[rev-vdW-DF2] an adlayer of atomic Si on Al/Cu-terminated θ-CuAl2(101), 1.41 nm² cell (remark: not checked against measurements; the surface itself rearranges): average formation energy per adsorbate with respect to SiH4 and H2 gases, 12.8 adsorbates/nm² = -0.05 eV, average formation energy per adsorbate with respect to SiH4 and H2 gases, 14.9 adsorbates/nm² = -0.04 eV
[optB88-vdW//rev-vdW-DF2] an adlayer of NH2 on Al/Cu-terminated η2-CuAl(001) (axes b < c < a), 1.23 nm² cell (remark: not checked against measurements): average formation energy per adsorbate with respect to NH3 and H2 gases, 0.8 adsorbates/nm² = -1.37 eV